Calculated properties

Within DFT-r2SCAN, an O atom (bonded to 2 In and 1 Zn; to 3 In and 1 Zn without the defect; 3.67 Å from the defect) at interstitial H (charge +1; as a hydroxyl; nearest metals In at 2.6 Å, In at 2.6 Å, In at 2.6 Å, In at 2.8 Å and Zn at 2.8 Å) in amorphous In-Zn oxide (In:Zn = 5:1) (remark: not checked against measurements; a learned potential made the glass; includes a lasting rearrangement of the glass; without the cell's charged background, about 0.2 eV higher per unit of positive charge; with the core hole its sign may differ) is found to have an O 1s binding energy shift without final-state effects, relative to the O average in the defect-free film of -0.49 eV and an initial-state ΔBE(O 1s) vs. the same atom without the defect of -0.34 eV.

Within r2SCAN+rVV10, the etch reaction SnF4(s) + C2H6(g) → SnF3(C2H5)(g) + HF(g) of SnF4 bulk [I4/mmm] is found to have a total reaction energy per atom removed of 2.43 eV.

The etch step (*O)2SiF2 + HF(g) + NH3(g) → (*O)SiF3 + *OH + NH3(g) (HF breaking the Si-O back bond, with NH3 as the proton's relay; once the site has reacted with 1 HF) on a-SiO2 slab carrying 1.4 free OH per nm² of surface (at the Si atom initially bonded to two F (1.58, 1.58 Å) and two O (1.59, 1.61 Å), 1.59 Å bond cleaved, 1.45 nm² surface cell) was studied in HSE06-D3(BJ)//r2SCAN+rVV10 (remark: one patch of a glass that a learned potential made; one site of one small amorphous model; other bonds change too; the product has a lower form; the surface is metastable, as it has a lower form), where its calculated thin-slab band gap including surface states after the reaction step and removal of any gaseous product equals 6.76 eV, its position of the slab's highest occupied electronic level after the step and loss of any gaseous product (vacuum level set to zero) equals -8.70 eV and its bottom of the slab's unoccupied states relative to vacuum at the end of the step, with any evolved gas removed equals -1.94 eV.

A pair made of a fluorine-for-oxygen substitution and a zirconium-for-yttrium substitution in cubic Y2O3 (net charge -2, at the Y lattice position having 6 O atoms 2.25 to 2.33 Å away) was studied in DFT-r2SCAN (remark: such values missed their lab check, which had only other elements; the ground state's spin is unsure), where its Y 3d binding energy shift relative to defect-free bulk in the initial-state approximation (single atom 5.0 Å from the defect centre) equals -0.58 eV and its Y 3d binding energy shift relative to defect-free bulk in the initial-state approximation (single atom 5.4 Å from the defect centre) equals -0.55 eV.

An O atom (bonded to 3 Zn; 2.51 Å from the defect) at an O vacancy (charge +2; the missing O was bonded to 3 Zn; nearest metals Zn at 2.1 Å, Zn at 2.2 Å, Zn at 2.8 Å, Zn at 2.8 Å and Zn at 3.2 Å) in indium zinc oxide (amorphous, 1 In per 2 Zn) was studied in DFT-r2SCAN (remark: such values missed their lab check; a learned potential made the glass), where its ¹⁷O quadrupole coupling constant (C_Q) equals 4.04 MHz and its electric-field-gradient (EFG) asymmetry η equals 0.45.

Within PBE0-D3(BJ)//ωB97X-D3(BJ), the entrance-channel complex of the gas-phase IrCl(CO)3 + Al(C2H5)3 → Ir(C2H5)(CO)3 + Al(C2H5)2Cl exchange reaction (in the singlet electronic state) (remark: not checked against measurements) is found to have an enthalpy at 298 K with respect to the infinitely separated reactants of -58.5 kJ mol⁻¹.

A cadmium-for-tin substitution in cassiterite (SnO2) (charge 0, spin 1, about D2h symmetry, nucleus: Sn with 6 O at 2.06 Å, 7.07 Å from the atom with the most spin, mean of 2 alike) was studied in DFT-HSE06 (remark: the isotropic part lacks core polarization), where its isotropic ¹¹⁹Sn hyperfine coupling constant A_iso equals 24.9 MHz and its anisotropic ¹¹⁹Sn hyperfine coupling constant b (A∥ = a + 2b) equals -1.63 MHz.

Within RPBE//rev-vdW-DF2, the reaction Si3H8* → SiH3SiH2* + SiH3* on Si-terminated tetragonal WSi2(112) precovered with 6.4 Br per nm² (1.24 nm² cell) (remark: the layer has a lower arrangement that the search missed; the surface itself rearranges; the layer rearranges into a higher form than its reference, and a lower one may exist; DFT didn't follow the whole path) is found to have a transition-state level on the energy profile, with the gas-phase reactant as zero of 3.28 eV and a change in transition-state energy from the clean surface, with both energies relative to the gas of 2.27 eV.

The reaction HBr(g) → Br(surface) + 1/2 H2(g) on initially clean ZrN(100) after adsorption of 14.3 Br atoms per nm² (0.84 nm² surface cell) was studied in rev-vdW-DF2//r2SCAN+rVV10 (remark: not checked against measurements; a rebuilt layer, which a real surface needn't reach; its electronic state is in doubt), where its mean energy change of the reaction on going from zero to this coverage equals -1.25 eV.

Within DD-PBE0 on HSE06 geometries, Lu on Hf's site in HfO2 [Pca21] (charge +1, spin 1, about C1 symmetry, nucleus: Hf with 7 O at 2.05 to 2.21 Å, 2.16 Å from the atom with the most spin) (remark: a lower, rearranged state exists; the electron may be partly the host's own) is found to have a site spin magnetisation (Voronoi-cell integration) of -0.018 electrons.

amorphous Al2SiO5 with one added Ni atom (in charge state +3, E_F = (E_VBM + E_CBM)/2, averaged over the most favourable site per cell) was studied in DD-PBE0 on r2SCAN geometries (remark: not checked against measurements; a learned potential made the glass; an electronic state is unsure), where its insertion energy relative to an isolated Ni atom equals 0.40 eV.

A nitrogen-for-oxygen substitution in tetragonal ZrSiO4 [I41/amd] (spin state with total moment 1 μB for defect charge +4 and 2 μB for defect charge +3) was studied in HISS (remark: it has rearranged away from the named sites; the same atoms are lower as another defect; one charge is never the lowest (negative U); such values missed their lab check), where its reorganization energy in charge state +4, from the optimized geometry of charge state +3 equals 4.58 eV and its reorganization energy in charge state +3, from the optimized geometry of charge state +4 equals 0.50 eV.